Simulation summary

The initial uptake of tricarbonyl(cycloheptatriene)molybdenum after the inhibitor butanal (100 Pa; a layer with a one-molecule gap in each cell wherever it stays) on clean Mo(110) compared with amorphous SiO₂ with an OH density of 4.1 nm⁻² (partial pressure of the precursor: 10 Pa) was studied in transition-state theory on rev-vdW-DF2//r2SCAN+rVV10 (no better than guessing on published processes) (remark: this method missed its lab check on sticking probabilities; first steps on ideal surfaces, not a film's selectivity; one patch of a glass that a learned potential made; the limits are for a further step that takes 1 s or no time; the slab has a lower form; this approach missed its lab check on selectivity; uptake on Mo(110) is rough; uptake on SiO2 may be too low), where its lower limit of log10 of the uptake rate on Mo(110) over that on SiO2 (150 °C) equals -31.3, its lower limit of log10 of the uptake rate on Mo(110) over that on SiO2 (250 °C) equals -25.9, its lower limit of log10 of the uptake rate on Mo(110) over that on SiO2 (350 °C) equals -22.2, its upper limit of log10 of the uptake rate on Mo(110) over that on SiO2 (150 °C) equals -29.5, its upper limit of log10 of the uptake rate on Mo(110) over that on SiO2 (250 °C) equals -22.0 and its upper limit of log10 of the uptake rate on Mo(110) over that on SiO2 (350 °C) equals -16.9.